Calculated properties

β-gallium oxide (#12), Fe_Ga-Si_Ga, +1 charge state, S = 5/2, on a 4-fold coordinated Ga site (mean Ga–O distance 1.84 Å) and a 6-fold one (mean Ga–O distance 2.00 Å), near-Cs symmetry | PBEsol on HSE06 geometries | total spin population on the Fe atoms 4.06 electrons | total spin population on the Ga atoms 0.06 electrons | total spin population on the O atoms 0.87 electrons | total spin population on the Si atoms 0.01 electrons
amorphous phase of In-Ga-Zn-O with 1:1:4 cation stoichiometry, O atom (bonded to 1 In, 1 Ga and 1 Zn; to 1 In, 1 Ga and 2 Zn without the defect; 2.10 Å from the defect) at an O vacancy with one H 3.8 Å away (charge -1; as H on metal; the missing O was bonded to 1 In, 1 Ga and 2 Zn; the metals nearest to the vacant site are Zn at 1.6 Å, In at 1.6 Å, Zn at 2.1 Å, Zn at 2.4 Å and Ga at 2.9 Å) | DFT (r2SCAN) (remark: such values missed their lab check; a learned potential made the glass; it may ionize in a larger cell; metals trap two of the electrons, and in HSE06 such forms are almost never as stable as charge +1) | ¹⁷O quadrupole coupling constant (C_Q) 3.41 MHz | asymmetry parameter η of the electric field gradient tensor 0.72
gas-phase formation of BBr2Cl and Al(CH3)2Br from BBr3 and Al(CH3)2Cl via ligand exchange | PBE0-D3(BJ)//ωB97X-D3(BJ) (remark: not checked against measurements) | enthalpy of the singlet transition state for step 2 of 2 relative to the separated reactants at 298 K -32.7 kJ/mol
an extra Fe atom in hydrogenated amorphous silicon carbonitride (SiCN:H) with 39% H, Fermi level at mid-gap | PBEsol on r2SCAN geometries (remark: not checked against measurements; the glass is a bond-switching model) | charge state with the lowest formation energy 0.00 e
amorphous Ga-Zn-O with Ga:Zn = 2:1, Zn atom (bonded to 4 O; 2.40 Å from the defect) at interstitial H (charge +1; as a hydroxyl; nearest metals Zn at 2.4 Å, Ga at 2.4 Å, Ga at 2.6 Å, Zn at 2.6 Å and Ga at 2.8 Å) | LAK on r2SCAN geometries (remark: such values missed their lab check; a learned potential made the glass; includes a lasting rearrangement of the glass) | ⁶⁷Zn quadrupolar coupling constant C_Q 15.3 MHz
the aqueous conversion of [Cu(NO3)(OH)(H2O)4] (octahedral, doublet, ligand bound by 1 O) to [Cu(NO3)(OH)(H2O)3] (square pyramidal, doublet, ligand bound by 1 O), balanced by liquid water; ligand, in any protonation state: nitrate | LC-ωPBE-D3(BJ)/SMD//B3LYP-D4 with no outer waters (remark: not checked against measurements) | standard Gibbs energy difference (products − reactants) at 25 °C -16.0 kJ/mol
Zn_Al point defect close to the interface of amorphous Al2O3 on amorphous InGaZn4O7, 1.9 Å into the amorphous Al2O3 from interface 2, at a site bonded to 5 O, Fermi level at the VBM of amorphous InGaZn4O7, against hcp Zn and fcc Al | HISS (remark: one site in one model; a hybrid's energy for a metal is a doubtful reference; not checked against measurements) | defect formation energy in charge state +1 4.69 eV
rutile titanium dioxide, Ti-site vanadium, total magnetic moment 0 μB for q = +1 and 1 μB for q = 0 | DFT (r2SCAN) (remark: depends on the cell's size; the host also self-traps holes; from an extrapolated curve; such barriers missed their lab check, and real ones can be far lower) | nonradiative hole capture barrier in the Marcus approximation, charge state 0 before capture 0.04 eV
amorphous In-Ga-O with In:Ga = 1:2, Ga atom (bonded to 5 O; 3.96 Å from the defect) at an O vacancy (charge 0; the missing O was bonded to 3 In and 1 Ga; nearest metals In at 1.7 Å, Ga at 2.1 Å, In at 2.3 Å, In at 2.4 Å and Ga at 3.0 Å) | HSE06 on r2SCAN geometries (remark: such values missed their lab check; a learned potential made the glass) | ⁷¹Ga NMR quadrupolar coupling parameter C_Q 12.0 MHz
reaction Co(iPr-amd)2* → Co(CH3CH(CH3)NC(CH2)NCH(CH3)CH3)(iPr-amd)* + H* on Si-terminated CoSi2(111) precovered with 2.0 N(CH3)2 per nm², 1.49 nm² cell, iPr-amd: N,N'-diisopropylacetamidinate | rev-vdW-DF2 | C-H bond length in the transition state (breaking bond) 1.68 Å | imaginary frequency of the transition state (magnitude, rigid slab) 938 cm-1 | net Bader charge of the adsorbate at the transition state -0.26 e | ZPE difference between transition state and initial state -0.18 eV
germanium on the gallium site near the interface of Al2O3 on cation-terminated In0.5Ga0.5As(001), distance into In0.5Ga0.5As from interface 1: 3.6 Å (upper cation-terminated (001) face of In0.5Ga0.5As, Al2O3 overlayer) | HISS (remark: one site in one model; shallow levels aren't counted) | stable charge state q for E_F anywhere in the In0.5Ga0.5As band gap 1 e
zinc-blende gallium arsenide (#216), B_Ga-H_i, charge -1, C3v symmetry, local vibrational mode: the 4th highest of 4 | DFT (r2SCAN) | harmonic frequency 383 cm-1 | harmonic LVM frequency ω after D-for-H substitution at the defect 370 cm-1 | harmonic local-mode frequency with boron-10 substituted for the defect's boron-11 atom 398 cm-1
NH2 adsorbed on the (111) face of iridium already covered with 1.2 cyclopentadienyl ligands per square nanometer, A = 1.61 nm² | rev-vdW-DF2 (remark: this method missed its lab check on clean surfaces) | energy of formation from NH3(g) and H2(g) -0.32 eV
amorphous phase of In-Ga-Zn-O with 3:1:2 cation stoichiometry, metal with a share of the trapped electrons at interstitial H (charge -1; with two electrons trapped on metals) | r2SCAN ΔSCF (remark: not checked against measurements; a learned potential made the glass; without the cell's charged background, about 0.2 eV higher per unit of positive charge; most sites may ionize in a larger cell; some sites aren't minima in HSE06; most sites include a lasting rearrangement of the glass; most sites are probably less stable than at charge +1) | mean In 3d core-level binding-energy shift over 34 In sites (relative to the In mean in the defect-free film) -0.43 eV | In 3d binding energy minus its mean value in the defect-free film (minimum over 34 In sites) -1.15 eV | shift in In 3d core-electron binding energy (ΔCEBE) from the In average of the film without defects, maximum of 34 indium sites 0.01 eV | In 3d core-level shift (CLS) averaged over the 16 sites with 4 O as bonded neighbours and referenced to the mean In binding energy in the defect-free film -0.37 eV | In 3d core-level shift (CLS) averaged over the 8 sites with 5 O as bonded neighbours and referenced to the mean In binding energy in the defect-free film -0.49 eV
NH3-assisted hydrolysis of the Si–N bond in the silicon oxynitride cluster model Si(OSiH3)(NH2)2-NHSiH3 in aqueous solution, with 3 extra explicit water molecules and 1 M etchant, via an associative route | r2SCAN-D4/SMD//B3LYP-D4 (remark: this method missed its lab check) | ΔG_IM4 relative to the sum of the isolated reactants (adduct, T = 25 °C) 29.9 kJ/mol | ΔG for forming the fifth intermediate, an adduct, from the separate reactants at 25 °C 11.6 kJ/mol | free energy of the sixth transition state (Si-N bond breaking) relative to the isolated reactants at 25 °C 18.6 kJ/mol | ΔG_PC relative to isolated reactants (T = 25 °C) -44.1 kJ/mol
amorphous In-Zn-O with In:Zn = 5:1, O atom (bonded to 3 In and 1 Zn; 3.33 Å from the defect) at an O vacancy (charge +2; the missing O was bonded to 3 In; nearest metals In at 2.5 Å, In at 2.6 Å, In at 2.6 Å, In at 3.4 Å and In at 3.4 Å) | DFT (r2SCAN) (remark: not checked against measurements; a learned potential made the glass; without the cell's charged background, about 0.2 eV higher per unit of positive charge; with the core hole its sign may differ) | initial-state contribution to the O 1s binding energy shift from the average over O atoms in the defect-free film 0.28 eV | initial-state contribution to the O 1s binding energy shift, referenced to the same atom with no defect present 0.14 eV
an S vacancy near the interface of amorphous HfO2 on monolayer MoS2, 1.5 Å into the monolayer MoS2 from interface 2, total charge 0, reaction: the S vacancy + H2 → 2 H on its cations | r2SCAN+rVV10 (remark: one path at one site in one model; not checked against measurements) | reaction energy, ΔE -0.24 eV
(NH2 + H)/AlN(10-10) (1 NH2 per top Al site, 1 H per top N site), etch step *Al + *NH2 + HCl(g) + H2O(g) → *Al-Cl + H2O(g) + NH3(g) (HCl turning NH2 into NH3, with H2O as the proton's relay), in-plane cell area of 0.93 nm² | HSE06-D3(BJ)//r2SCAN+rVV10 (remark: the saddle covers only a later part of the step) | theoretical thin-slab energy gap at the reaction saddle point, taking surface states into account 4.89 eV
(2×1)-reconstructed Si(100) surface with each dimer atom capped by a single H, band of the bend of CH bonded to two C (the 5th highest in wavenumber of 9 such; 2 modes per cell) at the reacting site after the step Si-H* + SiPh(OMe)3 → Si-SiPh(OMe)2* + MeOH, simulation cell of 1.2 nm² | r2SCAN+rVV10 (remark: the product may have lower forms) | intensity-weighted average harmonic wavenumber 1003 cm-1 | ω_harm (D in place of H) 825 cm-1
hexagonal lanthanum oxide (#164), Si_La-Sr_La, charge 0, C1 but nearly Cs symmetry, local vibrational mode: the 3rd highest of 4, mainly a stretch of O-Si | DFT (r2SCAN) (remark: its lab check passed, but had no case like this) | change in harmonic wavenumber when the defect's silicon-28 atom is replaced by silicon-30 -4.5 cm-1
zirconium silicate (ZrSiO4) (#141), Vac_O-H_i, charge -2, spin 1/2, about C1 symmetry, nucleus: Zr with 1 H at 2.02 Å and 7 O at 2.11 to 2.33 Å, 3.15 Å from the atom with the most spin | hybrid DFT (HSE06) (remark: not checked against measurements) | ⁹¹Zr quadrupole coupling constant C_Q 22.4 MHz | η_Q 0.14
bilayer of H-MoSeTe (Te-Mo-Se from the bottom) on H-MoSeTe (Se-Mo-Te from the bottom) in AbA BaB stacking, sites labeled bottom to top, uppercase for anions and lowercase for cations | rev-vdW-DF2 (remark: not checked against measurements; sensitive to the choice of valence shells) | van der Waals gap (distance between facing atomic planes) 3.457 Å
H interstitial in amorphous In-Ga-Zn-O (In:Ga:Zn = 10:1:1), mean over 10 sites with 3 In around the hydroxyl's O, Fermi level at the conduction band minimum, against ½H2 | hybrid DFT (HSE06) (remark: a learned potential made the glass; not checked against measurements) | formation energy in charge state +1 -1.15 eV
amorphous InGaZnO4 with 6.9 OH per nm², band of the bend of OH bonded to Ga and In (the 2nd highest in wavenumber of 3 such; one mode per cell) at the reacting site after the step O-H* + O-SiH2(NEt2)* → (O)2SiH2* + HNEt2 (earlier: SiH2(NEt2)2 binds at O-H and loses NEt2 as HNEt2), 1.2 nm² cell | rev-vdW-DF2 (remark: not checked against measurements; one small patch, and a learned potential made the glass; the product may have lower forms) | IR intensity per cell with the field normal to the surface 0.0 km/mol
amorphous In-Ga oxide (In:Ga = 3:1), O atom (neighbours In at 2.03 Å (which has 4 O), In at 2.10 Å (6 O), In at 2.20 Å (5 O); 2.63 Å from the defect) at an O vacancy holding two H (charge 0; as two H on metals; the missing O was bonded to 3 In and 1 Ga; nearest metals Ga at 2.1 Å, In at 2.2 Å, In at 2.2 Å, In at 2.3 Å and In at 3.6 Å) | HSE06 ΔSCF on r2SCAN geometries (remark: not checked against measurements; a learned potential made the glass) | O 1s core-level binding energy shift relative to the O average in the defect-free film -0.61 eV
hydroxylated m-HfO2(-111) (2.3 terminal OH and 2.3 μ-OH per nm²), band of the skeletal bend at C bonded to C and three F (mixed with the symmetric C-F stretch of CF bonded to C and two F; skeletal bend at C bonded to C and two O; the highest in wavenumber of 4 such; one mode per cell) at the reacting site after the step OH* + CF3COOH → O2CCF3* + H2O, simulation cell of 1.3 nm² | rev-vdW-DF2 (remark: not checked against measurements; the product may have lower forms) | IR intensity per cell with the field normal to the surface 28 km/mol
SiO2(101) surface in the α-cristobalite phase with a silanol number of 4.9 OH/nm² (single silanols), etch step (*O)SiF(CH3)2 + HF(g) → *OH + SiF2(CH3)2(g) (HF breaking the last Si-O back bond), in-plane cell area of 1.63 nm² | r2SCAN+rVV10 (remark: this method missed its lab check on barriers) | forward barrier from the adsorbed state 1.24 eV | transition state energy E_TS referenced to the free reactants 0.52 eV | reverse activation energy relative to the adsorbed products 1.08 eV
amorphous phase of In-Ga-Zn-O with 5:1:3 cation stoichiometry, O vacancy holding one H (charge -1; with two electrons trapped on metals) | DFT (r2SCAN) (remark: not checked against measurements; a learned potential made the glass; without the cell's charged background, about 0.2 eV higher per unit of positive charge; with the core hole its sign may differ; most sites may ionize in a larger cell; most sites are probably less stable than at charge +1) | initial-state O 1s core-electron binding energy shift (ΔCEBE) from the same atoms in the defect-free host, averaged over O within 4 Å of the defect, mean of 18 sites sampled -0.10 eV | initial-state chemical shift of the O 1s binding energy (average for neighbouring O atoms up to 4 Å from the defect, relative to their own defect-free values, lower end of the range over 18 sites) -0.27 eV | initial-state ΔE_B(O 1s) (mean for the defect's O neighbors within 4 Å, referenced to the same atoms in the defect-free cell, highest of 18 sites) 0.07 eV
zinc-blende gallium phosphide (#216), point defect Er_Ga | DD-RSH-CAM | nearest-neighbor Er-P distance (charge state 0) 2.57 Å | displacement of Er from the lattice site in charge state 0 0.21 Å
rs-BaO (16-f.u. supercell, 1 Ba replaced with Mg), equilibrium R3m lattice, pseudocubic axes a, b, c from shortest to longest | DFT-LDA (remark: the same calculation in PBEsol on the r2SCAN+rVV10 structure missed its lab check) | ε_∞ along a 4.29 | ion-clamped dielectric constant along b 4.29 | high-frequency relative permittivity parallel to the c axis 4.29
hafnium silicate (HfSiO4) (#141), migration of the Sb interstitial, path: the lowest for long-range travel along one line, charge -1 | DFT (r2SCAN) (remark: a rival form or path lies close; not checked against measurements) | ΔP_min, lowest principal value of the transition-state elastic dipole tensor less the orientational average of the ground-state one (P > 0 for expansion) -10.5 eV | intermediate principal value of the saddle-point elastic dipole tensor relative to the orientation-averaged ground state (positive = expansive) -0.6 eV | highest principal value of the activation elastic dipole tensor (saddle point minus orientation-averaged ground state, positive for expansion) 7.2 eV
NiCl2* → NiCl* + Cl* on Ni-precovered Ni/Si-terminated NiSi(111) (7.8 Ni/nm²), A = 1.16 nm² | RPBE//rev-vdW-DF2 (remark: the barrier may be too high, as the path starts above the reactants' lowest state; the saddle has no imaginary mode on a rigid slab) | reverse activation barrier from the separately adsorbed products 0.56 eV | saddle-point energy with respect to the gaseous reactant -3.02 eV